First-principles data

Crystal; Space group; Method; Remark; net magnetization [μ_B/atom]
MgHf4N2S4; P2/m; r2SCAN; -; 0.00
BiSiAsO5; R3, No. 146; r2SCAN; -; 0.00
Ca20PbHgSn6As6Se18; P-31m; PBEsol; -; 0.00
Al2UO6 (aluminum uranium oxide); P-31m, No. 162; r²SCANh; -; 0.00
Sc6CO6; R-3m; r2SCAN; -; 0.00
Be21Zn6GeTe28; R3, No. 146; r2SCAN; -; 0.00
ErMgNi intermetallic; P-62m, No. 189; r2SCAN; 4f moments left out; 0.00
In2AlAs3; I-4m2; r²SCAN+rVV10; -; 0.00
La15Pt7Ge9; P21/m; r2SCAN; the magnetic order is undecided; 0.04
Bi6MgO20P4; P-1, No. 2; HSE06; -; 0.00
Ti2Fe2Sr3BaO12; P4/mmm, No. 123; r²SCAN+U; the magnetic order is undecided; 0.40
K2Na13 intermetallic; P42/mnm, No. 136; r2SCAN; -; 0.00
delta3-molybdenum mononitride; -; PBEsol; -; 0.00
LiCuBeSnS4; Pc; HSE06; -; 0.00
LiV2Te3; P6322; r²SCAN+rVV10; -; 0.83
Ti6MnCu4Cd2 intermetallic; I4/mmm, No. 139; r2SCAN; -; 0.00